one adsorbed Ge atom on the bare (110) surface of RuAl / rev-vdW-DF2 (remark: not checked against measurements) / adsorption energy relative to the free atom (negative = bound) -5.038 eV
isolated Ta_ad on Cu(100) (biaxial tension, ε = 1.5%) / RPBE (remark: the same calculation in r2SCAN+rVV10 missed its lab check on metal adatoms; functionals disagree on its spin) / adsorption energy relative to the free atom (negative = bound) -3.854 eV
individual H adatom on a bare (-111)-oriented monoclinic ZrO₂ substrate / GGA-PBEsol (remark: not checked against measurements) / adsorption energy relative to the free atom (negative = bound) -1.559 eV
Cr adatom on Pt(111) / RPBE (remark: the same calculation in r2SCAN+rVV10 missed its lab check on metal adatoms) / adsorption energy relative to the free atom (negative = bound) -3.107 eV